Computed values

## Rb2OsTaO6 in Imma
r2SCAN+rVV10 results
magnetic moment: 0.0 μB per atom

## Re2ZnSr4O12 in R-3m, rhombohedral
r2SCAN results
magnetic moment: 0.0 μB per atom

## RuFeCsAs2 in Pmma, orthorhombic
r2SCAN results
magnetic moment: 0.0 μB per atom

## UO2(OH)2·H2O in Ama2, orthorhombic
r2SCAN+rVV10 results
magnetic moment: 0.0 μB per atom